DFT results

Formula	Symmetry	Case	Functional	Remark	Result
LiCa4P3N6	Im-3m, No. 229	fixed LiCa4B3N6 cell	DFT (r2SCAN)	-	electronic density of states near the Fermi level (within about 0.4 eV) 0.388 states/eV per atom
HfZr2B6	P6/mmm, No. 191	-	DFT-PBEsol	-	wavenumber of the lowest-lying optical phonon at the Brillouin zone centre (negative if imaginary) 203.6 cm-1; ab-plane electron-phonon resistivity at room temperature 4.550 μΩ-cm; ρc (phonon-limited, 300 K) 5.655 μΩ-cm; total EPC strength λ 0.117; conduction-electron mean free path at room temperature 49.01 nm
CsAgAlF6	C2	-	hybrid DFT (HSE06)	without LO-TO splitting	highest Γ-point phonon frequency 617 cm-1
Nb3Ru4Cu	I4/mmm	-	HISS	-	average volume per atom 15 Å3/atom